DFT results

| compound | symmetry | system | theory | remark | electron affinity (EA) [eV] |
|---|---|---|---|---|---|
| trigonal PtSSe | #164 | 2D sheet, 4L | r2SCAN+D3(BJ) | - | 4.27 |
| monoclinic Hg3Zn2Se2Te3 | #8 | (010) slab, slab thickness = 6.5 Å | PBEsol+D3(BJ) | - | 3.91 |
| orthorhombic ScCoP | #62 | (010) slab, slab thickness = 7.4 Å | HISS | - | 3.54 |
| KAuCl2 | P63/mmc | (11-20) surface, 12.4 Å film | MS1 | - | 2.09 |
| orthorhombic ScGa2N3 | #36 | (110) slab, slab thickness = 9.7 Å | N12 | - | 2.29 |
| orthorhombic TlCrO2Cl2 | #25 | 2D sheet, 2L | HSE06 | doubtful | 6.39 |
| tetragonal In4GaNAs4 | #82 | (100) slab, slab thickness = 13.6 Å | PBEsol | - | 4.33 |
| monoclinic InGa3Al2N6 | #5 | (100) slab, slab thickness = 4.8 Å | optPBE-vdW | - | 4.53 |